Simulation summary

crystal & case & theory & remark & result \\
\hline
nitrogen on the oxygen site near the interface of a-HfO$_{2}$ on a-InGaZn$_{4}$O$_{7}$ & depth in a-InGaZn$_{4}$O$_{7}$ = 0.5 Å, relative to interface 1 & HISS & one site in one model; a metastable level in HSE06; the glass itself may hold the carrier; the defect moves or rebonds away from this site; its depth differs with its charge; the same calculation in HSE06 missed its lab check & transition level above valence band of amorphous InGaZn4O7 (+3/+2) 2.99 eV \\
W_Zn + H near the interface of amorphous Al$_{2}$O$_{3}$ on amorphous InGaZn$_{4}$O$_{7}$ & depth in a-Al$_{2}$O$_{3}$ = 0.0 Å, relative to interface 1 & r2SCAN meta-GGA & one site in one model; one charge is only metastable; the glass itself may hold the carrier; the passivant doesn't stay bonded at the defect; its depth differs with its charge; the same calculation in HSE06 missed its lab check & transition level above valence band of amorphous InGaZn4O7 (+4/+3) 1.33 eV \\